Simulation summary

formula, symmetry, case, functional, remark, result
single V atom adsorbed on Mo(100), -, -, RPBE, the same calculation in r2SCAN+rVV10 missed its lab check on metal adatoms, energy of adsorption from the free atom (negative for stable adsorption) -4.900 eV
gaseous IrO2I, -, name: iododioxoiridium, binary-encounter-Bethe (BEB) theory on G0W0 levels//ωB97X-D3(BJ), not checked against measurements, peak electron-impact total ionization cross section (TICS) 13.0 Å²; electron energy E_max at peak ionization cross section 75 eV
NbN, P-6m2, "gold diffusing by the vacancy mechanism, substitutional on the N site, paired with V_N", RPBE on r²SCAN geometries, the same calculation in r2SCAN missed its lab check, activation energy for diffusion with a frozen-in vacancy concentration 2.30 eV
substitutional fluorine impurity (F_O) in an amorphous oxide of Ga and Zn in the atomic ratio 5:1, -, "charge state +1, fluoride ion, F–Ga bond lengths 1.95, 2.15 and 2.18 Å", DFT-r2SCAN, a learned potential made the glass, highest harmonic vibrational frequency of the defect atoms (host fixed) 390 cm-1; net charge on that F (Bader partitioning) -0.79 e
monolayer AgInP2Se6 with a CuInP2S6-type structure, -, "downward dipole, relaxed starting from a polar structure", HSE06 on r²SCAN+rVV10 geometries, not checked against measurements; it has no polar well, computed energy gap 1.9 eV
O vacancy near the a-Al2O3/monolayer-WSe2 interface, -, "1.7 Å into the amorphous Al2O3 from interface 1, total charge 0, reaction: the O vacancy + H2 → 2 H on its cations", HSE06+D3(BJ), one path at one site in one model; an end point may not be fully relaxed; may include a change elsewhere in the stack; not checked against measurements, barrier for the forward reaction 1.05 eV; E_TS − E_FS 1.77 eV; energy change of the reaction (products minus reactants) -0.72 eV
"Si(100)-(2×1) where each dimer bears one OH on one atom and one H on the other, the OH all on the same side of the row", -, "recoil ejection of H from the surface, H atom 0.64 Å below the topmost atom, with 1 H-Si bond to the surface, recoil along the outward surface normal, 1.18 nm² cell, 0 K", r²SCAN molecular dynamics, "this method missed its lab check on differences between elements' cohesive energies; from the kinematics of one elastic head-on hit from behind, so not a sputtering threshold", He ion energy at which the maximum energy transfer equals the threshold recoil energy 5.59 eV; Ne ion energy at which the maximum energy transfer equals the threshold recoil energy 19.8 eV; Ar ion energy at which the maximum energy transfer equals the threshold recoil energy 37.4 eV; Kr ion energy at which the maximum energy transfer equals the threshold recoil energy 76.5 eV; Xe ion energy at which the maximum energy transfer equals the threshold recoil energy 119 eV; incident e⁻ energy at the onset of ejection by direct momentum transfer 1.65 keV
3C-SiC, F-43m, "Al on Si's site next to a vacancy of C, 3C polytype, charge 0, spin 1/2, about Cs symmetry, nucleus: Si with 3 C at 1.87 to 1.90 Å, with the most spin", r²SCAN on HSE06 geometries, the isotropic part lacks core polarization, isotropic hyperfine interaction with the ²⁹Si nucleus -363 MHz; axial component b of the ²⁹Si hyperfine tensor (A∥ = a + 2b) -43.7 MHz
polar orthorhombic (Pca21) HfO2 with Mg on 6.25% of the cation sites and Mo on 6.25% of the cation sites, -, "stress-free, one quasi-random Hf28Mg2Mo2O64 cell, uniform polarization reversal with oxygen crossing the cation planes, through Pbcm", DFT-r2SCAN, the same calculation in r2SCAN+rVV10 missed its lab check; real films switch at far lower fields, "ideal coercive field from the steepest point of the switching energy profile, forward 17.5 MV/cm; intrinsic E_c from the steepest slope of the path (backward) 16.3 MV/cm"
HfZrO4, Pc, "Ga on Hf's site next to N on O's site, polar orthorhombic phase, Hf and Zr in alternate (001) planes, charge -1, spin 1/2, on the O site with 2 Hf and 1 Zr at a mean 2.11 Å, about C1 symmetry, nucleus: Zr with 6 O at 2.02 to 2.31 Å and 1 N at 2.25 Å, 2.25 Å from the atom with the most spin", DFT-HSE06, this charge is never the stable one, quadrupole interaction constant eQV_zz/h for zirconium-91 24.1 MHz; asymmetry of the EFG tensor 0.63; Voronoi atomic spin population ρ -0.006 electrons; l = 0 projected spin population in the atom's PAW sphere -0.003 electrons; N_d↑ − N_d↓ in the atom's PAW sphere -0.007 electrons; N_f↑ − N_f↓ in the atom's PAW sphere 0.001 electrons
In-Ga-O in the amorphous phase (In:Ga at. ratio 1:5), -, "O atom (bonded to 1 In and 3 Ga; to 2 In and 1 Ga without the defect; 3.77 Å from the defect) at an O vacancy (charge +2; the missing O was bonded to 3 Ga; nearest metals Ga at 1.8 Å, Ga at 1.9 Å, Ga at 3.3 Å, Ga at 3.5 Å and Ga at 3.6 Å)", HSE06 on r²SCAN geometries, such values missed their lab check; a learned potential made the glass; includes a lasting rearrangement of the glass, ¹⁷O C_Q -3.64 MHz
CaAu2, Imma, -, TASK, not checked against measurements, ρλ along the a axis at constant λ 13.6 ×10⁻¹⁶ Ω m²; ρ₀λ product along b (constant mean free path approximation) 23.3 ×10⁻¹⁶ Ω m²; c-axis ρ₀λ figure of merit in the constant-mean-free-path approximation 14.6 ×10⁻¹⁶ Ω m²; ρλ averaged over directions at constant λ 16.2 ×10⁻¹⁶ Ω m²
Hf-O cleavage by aqueous HO2⁻ (O-O bond preserved) in a Hf(OH)3-OHf(OH)3 cluster representing HfO2, -, "3 additional explicit water molecules, 1 M etchant, pathway in which the metal first binds the incoming group", ωB97M-V/SMD//B3LYP-D4, "this method missed its lab check; includes the metal's uptake of water; the metal may hold too few waters; forms with a further bridge, which can be much lower, were left out", electronic energy of the third transition state (hydrogen transfer) with respect to the separated reactants -227.9 kJ mol⁻¹
m-HfO2, -, "substitutional carbon on the oxygen site neighboring substitutional magnesium on the hafnium site, charge +1, spin 1/2, on the O site with 3 Hf at a mean 2.08 Å, about C1 symmetry, nucleus: C with 2 O at 1.41 to 1.43 Å, 1 Mg at 2.16 Å and 2 Hf at 2.40 to 2.66 Å, part of the defect and with the most spin", DFT-HSE06, -, A(¹³C) principal value (smallest in magnitude) 18.2 MHz; principal ¹³C hyperfine coupling constant of intermediate magnitude 21.2 MHz; largest-magnitude principal component of the carbon-13 HFC tensor 224 MHz; core contribution to A_iso(¹³C) -76.3 MHz
wurtzite GaN, P63mc, "Mn on Ga's site next to Sn on Ga's site, charge 0, spin 5/2, about C1 symmetry, nucleus: Ga with 4 N at 1.90 to 1.98 Å, 3.23 Å from the atom with the most spin, the higher in isotropic coupling's size of 2 such", PBEsol on HSE06 geometries, the isotropic part lacks core polarization, "A_iso(⁶⁹Ga) 14.1 MHz; b(⁶⁹Ga) (axial hf term, A∥ = a + 2b) 0.64 MHz"
Rh, Fm-3m, "random distribution of Br on the Rh sublattice, mean over directions with stationary atoms, 5.8 defects for every 100 sites of the host lattice", r²SCAN + Kubo-Greenwood on PBEsol geometries, -, electrical resistivity in the T → 0 limit 23.3 μΩ cm; specific residual resistivity of the defects ρ_0/c 4.0 μΩ cm per % of sites
β-Ga2O3, C2/m, "In on Ga's site next to a vacancy of Ga, charge -1, spin 1, on the Ga site with 4 O at a mean 1.84 Å and the Ga site with 6 O at a mean 2.00 Å, about Cs symmetry, nucleus: O with 2 Ga at 1.98 Å, with the most spin", DFT-HSE06, -, isotropic part of the ¹⁷O hyperfine tensor -24.0 MHz; uniaxial hyperfine constant b of the oxygen-17 nucleus (A∥ = a + 2b) -67.7 MHz; C_Q(¹⁷O) -14.6 MHz; asymmetry of the EFG tensor 0.29; Voronoi atomic spin population ρ 0.933 electrons; l = 0 projected spin population in the atom's PAW sphere 0.013 electrons
InGaZnO4, -, "recoil event initiated on the oxygen sublattice, layered, Ga/Zn-ordered, axes b < a < c, PKA bonded to 1 Ga and 3 In, 182-atom supercell, 0 K, recoil ~3° off [-100], 28° from the closest bond direction, impact parameter 1.1 Å to the In atom 2.0 Å ahead", r²SCAN molecular dynamics, -, maximum excursion d_max of the primary knock-on atom (PKA) following a recoil of 11.9 eV 1.67 Å; maximum excursion d_max of the primary knock-on atom (PKA) following a recoil of 14.3 eV 2.11 Å; maximum excursion d_max of the primary knock-on atom (PKA) following a recoil of 17.2 eV 3.10 Å; maximum excursion d_max of the primary knock-on atom (PKA) following a recoil of 24.8 eV 2.78 Å
In-Ga-O in the amorphous phase (In:Ga at. ratio 1:1), -, "O atom (bonded to 1 In and 2 Ga; 3.18 Å from the defect) at an O vacancy with one H 3.3 Å away (charge -1; as H on metal; the missing O was bonded to 1 In and 2 Ga; the metals nearest to the vacant site are In at 1.5 Å, Ga at 1.7 Å, Ga at 2.7 Å, Ga at 3.5 Å and In at 3.7 Å)", DFT-r2SCAN, "such values missed their lab check; a learned potential made the glass; metals trap two of the electrons, and in HSE06 such forms are almost never as stable as charge +1", ¹⁷O C_Q 4.25 MHz; asymmetry η_Q of the quadrupole coupling tensor 0.78
Ru, No. 194, "Al-F complex (substitutional Al and off-center substitutional F on two Ru sites), cell with 96 lattice sites, actual separation 1.86 Å, nominal site separation 2.65 Å, 2 bridging host atoms, F 2-fold coordinated to Ru", DFT-r2SCAN, "this method missed its lab check on indium's pairs in Cu and Ag; may include binding to the vacancy beside F; the interaction reaches far, so further shells and periodic images may matter", binding energy (positive for attraction) 0.761 eV
monoclinic As2Se3, -, "substitutional aluminum on the arsenic site, occupying 4e with 3 Se neighbours at an average 2.42 Å", DD-RSH-CAM, a charge may not be stable; a lower state may be missing, transition level (0/−2) below E_c 0.21 eV
non-crystalline Ta2O5 carrying 4.7 OH per nm² of surface, -, "C atom (bonded to 2 O and C) of intact adsorbed acetic acid, θ = 0.79 nm⁻²", r²SCAN ΔSCF on r²SCAN+rVV10 geometries, "not checked against measurements; one small patch, and a learned potential made the glass; the surface is metastable, as it has a lower form; at best metastable, as a reacted form is lower", "C 1s chemical shift in the initial-state approximation, referenced to carbon bonded to 2 O and one C in the free AcOH molecule 0.80 eV"
bare wurtzite ZnO(10-10), -, "etch step *OH + *OH → *O + H2O(g) (H2O forming from OH and a neighbouring OH; once the site has reacted with 2 HF), 1.34 nm² cell", r²SCAN+rVV10, not checked against measurements; a better way to the gas may need less; includes a rearrangement after desorption, E_des of the gaseous product 1.59 eV
a-In–Ga–Zn–O with cation ratio In:Ga:Zn = 3:1:1, -, "O atom (bonded to 4 In; 3.31 Å from the defect) at an O vacancy holding two H (charge 0; as two H on metals; the missing O was bonded to 1 In and 2 Ga; nearest metals Ga at 2.0 Å, Ga at 2.2 Å, In at 2.7 Å, In at 3.4 Å and In at 3.6 Å)", HSE06 on r²SCAN geometries, such values missed their lab check; a learned potential made the glass, ¹⁷O C_Q 2.15 MHz
HfSiO4, I41/amd, "B on Si's site next to N on O's site, charge +3, spin 1/2, about C1 symmetry, nucleus: B with 4 O at 1.41 to 1.62 Å, part of the defect, 2.82 Å from the atom with the most spin", r²SCAN on HSE06 geometries, in a test radical the isotropic part was over 25% off the all-electron value, a_iso(¹¹B) 0.52 MHz; dipolar hyperfine coupling T of ¹¹B (A∥ = a_iso + 2T) 0.95 MHz
aqueous [WO3(C6H4NO2)(OH)]²⁻, -, "distorted octahedral, singlet, ligand bound by 1 carboxyl O and 1 ring N; ligand, in any protonation state: picolinate", B3LYP-D4/C-PCM with no outer waters, -, bond distance d(O–H) for the H with the most positive atomic charge 0.967 Å; zero-point energy correction 301.6 kJ mol⁻¹; CN_W 6
Ga-Zn-O in the amorphous phase (Ga:Zn at. ratio 1:2), -, "Zn atom (bonded to 3 O; 2.41 Å from the defect) at an O vacancy (charge +2; the missing O was bonded to 4 Zn; nearest metals Zn at 1.9 Å, Zn at 2.1 Å, Zn at 2.4 Å, Zn at 3.0 Å and Zn at 3.3 Å)", HSE06 on r²SCAN geometries, "such values missed their lab check; a learned potential made the glass; the sign means little, as η is near 1", ⁶⁷Zn quadrupole coupling C_Q (eQV_zz/h) -47.2 MHz
OH-terminated α-quartz SiO2(0001) with 9.7 geminal OH groups per nm², -, "ordered monolayer of the silanetriol C6H3F5O3Si (O-H* + R-Si(OH)3 → O-Si(OH)2R* + H2O, R = pentafluorophenyl), Γ = 2.44 molecules nm⁻², 1/cell", rev-vdW-DF2, this kind of calculation missed its lab check; such tilts were far too large; the silanes aren't cross-linked, tilt angle of the tails relative to the surface normal 51 °
InN in the P63mc structure containing 8.9×10²⁰ sulfur impurities per cubic centimeter on 2.78% of the nitrogen lattice positions, -, "periodic charge-neutral doping, pristine r2SCAN lattice constants, SOC not included", TASK on r²SCAN geometries, the same calculation in HSE06 missed its lab check, "optical effective mass for E ∥ c (pure host, rigid bands, equal electron count) 0.367 m_e; conductivity effective mass perpendicular to c (pristine host, rigid-band model, same electron density) 0.403 m_e"
2H-MoSe2 (P63/mmc) with Te on 2.08% of the Se sites (6.7×10²⁰ cm⁻³), -, "bulk layered crystal, periodic array of neutral dopants, at the undoped r2SCAN+rVV10 lattice, no spin-orbit coupling", HSE06 on r²SCAN+rVV10 geometries, not checked against measurements, "rms electron–impurity matrix element times supercell volume at momentum transfer 0.63 Å⁻¹, 0.01 eV from the band edge 6 eV Å³"
bare bixbyite Y2O3(111), -, "surface Y atom (bonded to 5 O, and to O of the adsorbate; 0.8 Å below the adsorbate-free surface's top heavy atom; one of 2 alike) beside reacted MeOH (split into CH3O (on Y) and H (on O)), coverage 0.52 per nm²", r²SCAN on r²SCAN+rVV10 geometries, other products may be lower, Y Bader charge (ground state) 2.23 e; q_Bader(Y) with the core hole (hole charge included) 2.55 e
product complex of the gas-phase protolysis Ru(Me-amd)2(CO)2 + CH3OH → Ru(Me-amd)(CH3O)(CO)2 + HMe-amd, -, "singlet; HMe-amd: N,N'-dimethylacetamidine, Me-amd: N,N'-dimethylacetamidinate", PBE0-D3(BJ)//ωB97X-D3(BJ), not checked against measurements, 298 K enthalpy referenced to the isolated reactants -48.5 kJ mol⁻¹